Simulation summary

Formula	Symmetry	System	Theory	Remark	Result
orthorhombic Zn2Fe (001) surface	Cmcm	8.4 Å thin film	HISS	-	electronic density of states near the Fermi level (within about 0.2 eV) 0.312 states/eV per atom; spin polarization around the Fermi energy -19.19 %; largest single-site spin moment (m_max) 3.369 μ_B
orthorhombic CoVGe (010) surface	Pnma	3.6 Å thin film	r2SCAN+rVV10	-	electronic density of states near the Fermi level (within about 0.2 eV) 1.200 states/eV per atom
U2Ni2In	P4/mbm	(100) surface, 3.7 Å film	BEEF-vdW	-	electronic density of states near the Fermi level (within about 0.2 eV) 2.163 states/eV per atom; spin polarization around the Fermi energy 37.92 %; largest single-site spin moment (m_max) 2.097 μ_B
Sc3Rh2Pt	P4/mmm	(110) surface, 9.1 Å film	AM05	doubtful	electronic density of states near the Fermi level (within about 0.2 eV) 0.550 states/eV per atom
orthorhombic Al2Ba3Ge2 (100) surface	Immm	8.6 Å thin film	PBEsol	-	electronic density of states near the Fermi level (within about 0.2 eV) 0.843 states/eV per atom
tetragonal PdRhFe (110) surface	P4/nmm	5.7 Å thin film	BLYP	-	electronic density of states near the Fermi level (within about 0.2 eV) 1.148 states/eV per atom; spin polarization around the Fermi energy -10.86 %; largest single-site spin moment (m_max) 3.106 μ_B
trigonal In2AuNiPd	P3m1	-	HISS	-	electronic density of states near the Fermi level (within about 0.2 eV) 0.336 states/eV per atom
tetragonal NiPd2 (001) surface	I4/mmm	10.9 Å thin film	HSE06	doubtful: the cells may be in different spin or electronic states, so their differences needn't come from the stated change	electronic density of states near the Fermi level (within about 0.2 eV) 0.324 states/eV per atom; spin polarization around the Fermi energy -30.66 %; largest single-site spin moment (m_max) 1.428 μ_B
tetragonal Cu4As	I4/m	-	N12	-	electronic density of states near the Fermi level (within about 0.2 eV) 0.282 states/eV per atom; G_H 33.29 GPa; isotropic Young's modulus in the Voigt–Reuss–Hill (VRH) scheme 91.75 GPa; elastic stiffness c11 169.9 GPa; elastic stiffness c12 102.5 GPa; elastic stiffness c13 105.7 GPa
FeGa2Al6	P-62m	(10-10) surface, 12.1 Å film	WC	-	electronic density of states near the Fermi level (within about 0.2 eV) 0.393 states/eV per atom; spin polarization around the Fermi energy 1.50 %; largest single-site spin moment (m_max) 0.609 μ_B
Ta2NbWC4	P4mm	(110) surface, 8.8 Å film	r2SCAN	-	electronic density of states near the Fermi level (within about 0.2 eV) 0.438 states/eV per atom
monoclinic Rh2SrAs2 (001) surface	P2_1/c	8.4 Å thin film	HSE06	-	electronic density of states near the Fermi level (within about 0.2 eV) 0.183 states/eV per atom
tetragonal Al5Fe3 (110) surface	P4/mmm	4.1 Å thin film	HSE06	-	electronic density of states near the Fermi level (within about 0.2 eV) 0.256 states/eV per atom; spin polarization around the Fermi energy -10.18 %; largest single-site spin moment (m_max) 2.835 μ_B
TiTa2NbC4	P4mm	(110) surface, 8.8 Å film	PBEsol	-	electronic density of states near the Fermi level (within about 0.2 eV) 0.305 states/eV per atom
Co2AuCuSn4	P-3m1	-	TM	-	electronic density of states near the Fermi level (within about 0.2 eV) 0.597 states/eV per atom
hexagonal Zn5Au (10-10) surface	P-62m	12.4 Å thin film	HSE06	-	electronic density of states near the Fermi level (within about 0.2 eV) 0.190 states/eV per atom
trigonal Ga2Pt2ScCa (11-20) surface	P-3m1	8.7 Å thin film	r2SCAN+SOC	-	electronic density of states near the Fermi level (within about 0.2 eV) 0.610 states/eV per atom
hexagonal InZnZr4C2 (11-20) surface	P-6m2	6.6 Å thin film	r2SCAN+D3(BJ)	-	electronic density of states near the Fermi level (within about 0.2 eV) 0.628 states/eV per atom
trigonal Y2CaTe3	P-3m1	-	vdW-DF2	-	electronic density of states near the Fermi level (within about 0.2 eV) 0.402 states/eV per atom
IrCo3Ni2	P3m1	(11-20) surface, 6.4 Å film	r2SCAN	-	electronic density of states near the Fermi level (within about 0.2 eV) 0.850 states/eV per atom; spin polarization around the Fermi energy -53.93 %; largest single-site spin moment (m_max) 2.161 μ_B
platinum (Pt)	-	(311) slab, 4.7 Å thin film	HSE06	-	electronic density of states near the Fermi level (within about 0.2 eV) 0.797 states/eV per atom
Y5PdAl4	P4/mmm	(110) surface, 10.0 Å film	r2SCAN+SOC	-	electronic density of states near the Fermi level (within about 0.2 eV) 0.599 states/eV per atom
Sn3GaSc2	-	(001) slab, approximately 8 Å thick, indexed in the ordered unit cell, with Al on the outermost Sn sites	r2SCAN	doubtful	electronic density of states near the Fermi level (within about 0.2 eV) 0.964 states/eV per atom
hexagonal La2Cu2GeSn (11-20) surface	P-6m2	6.6 Å thin film	LDA	-	electronic density of states near the Fermi level (within about 0.2 eV) 0.872 states/eV per atom